DFT results

WMoGeSi3 (Amm2), (010) facet, 4.6 Å thick film by RPBE => WF 4.17 eV